First-principles data

1. ordered NaSe0.5S0.5 [P63mc, #186], (10-10) plane strained biaxially by +1.6%: HSE06 electron band mass 0.42 m_0
2. Co2PtAl4 [R-3m, #166]: HSE06 theoretical energy band gap 0.00 eV
3. ScInAl2N4 [P3m1], -3% uniaxial strain along [0001]: GW (G₀W₀@PBEsol) theoretical minimum direct energy gap 2.993 eV
4. Pb4CdS5 [I4, #79]: LAK reciprocal of the direction-averaged inverse hole effective mass 0.500 m_0
5. FeCo4Cu8 [C2/m, #12], at a pressure of 8 GPa: HISS magnetic moment per atom 0.87 μB per atom
6. KrF2 [I4/mmm, #139], at a pressure of 4 GPa: r2SCAN+D3(BJ) volume per atom 15.4 Å3/atom
7. Nb2FeZn [P4/mmm, #123]: MACE-MPA-0 (machine-learned potential) (remark: without LO-TO splitting) top zone-centre optical mode 210 1/cm
8. Sr3WO6 [C2/m, #12], (010) in-plane biaxial strain of +2%, no out-of-plane cell relaxation: r2SCAN theoretical energy band gap 3.29 eV
9. Sn5Mg2Se3Te4 [Imm2, #44]: r2SCAN theoretical minimum direct energy gap 0.358 eV
10. W3ZrS7Te [P3m1, #156], (0001) plane strained biaxially by +0.8%: r2SCAN+D3(BJ) lattice parameter along the a axis 3.328 Å, cell length c 25.06 Å, crystallographic density Dx 6.870 g/cm3, average nearest-neighbor distance 2.480 Å, minimum first-shell distance around S 2.420 Å, longest center-to-vertex distance in the S coordination polyhedron 2.520 Å
11. ZrSi3C4 [Amm2, #38], fixed TiSi3C4 cell: PBEsol incompressibility 243 GPa
12. SrHfSe3 [Amm2, #38]: WC theoretical energy band gap 0.26 eV
13. Hg4SSeTe2 [I-4, #82], (100) in-plane biaxial strain of +2.4%, no out-of-plane cell relaxation: N12 E(ε) − E(0) 9.108 meV per atom, average in-plane stress (tensile positive) 1.937 GPa
14. Ti2Se3 [R-3m], -1% uniaxial strain along [11-20]: optB88-vdW density of electronic states g(E) within roughly 0.2 eV on either side of the Fermi level 1.113 states/eV per atom, E(ε) − E(0) 0.685 meV per atom, σ (uniaxial, tension positive) -0.888 GPa
15. Sn2GeSe6, free-standing 2D crystal, strained -0.5% along both in-plane axes: PBEsol+D3(BJ) IP 5.64 eV
16. Hg4Cu3 [I4/mmm, #139]: PBEsol (remark: without LO-TO splitting) top zone-centre optical mode 191 1/cm
17. Ta5Mn4Ni [P4/mmm, #123]: HISS volume per atom 14.2 Å3/atom
18. ZrScAg8 [C2/m, #12]: LDA volume per atom 16.9 Å3/atom
19. Ge5S2Se2Te [C2/m, #12]: PET-OMat-S (machine-learned potential) (remark: without LO-TO splitting) top zone-centre optical mode 200 1/cm
20. Na4Au2I5Cl [C2/m]: r2SCAN volume per atom 30.6 Å3/atom
21. Hf2ZnAl [Pmmm, #47]: PBEsol min. optical phonon freq. at Γ (imag. as negative) 87.61 1/cm
22. Zn3CdHgSeTe4 [Pm, #6]: HSEsol theoretical energy band gap 0.69 eV
23. K2MgCl2I2 [I4/mmm], at 2 GPa: r2SCAN volume per atom 29.5 Å3/atom
24. Ni2CoCuSn4 [P-3m1, #164], fixed Ni2AuCuSn4 cell: LDA density of electronic states g(E) within roughly 0.2 eV on either side of the Fermi level 0.694 states/eV per atom